{"formula": "rutile tungsten dioxide", "sg": "No. 136", "case": "(001) biaxial strain, ε = +1.5%", "xc": "DFT (LDA)", "lattice constant a [Å]": 5.012, "unit-cell edge length c [Å]": 2.643, "mass per unit volume [g/cm³]": 10.80, "mean nearest-neighbour (NN) spacing [Å]": 1.981, "minimum distance from W to its nearest neighbors [Å]": 1.981, "d_max from W to its first coordination shell [Å]": 2.047, "lab value": "unstrained WO2 (monoclinic, P21/c): density = 10.8 g/cm³ (298 K)"}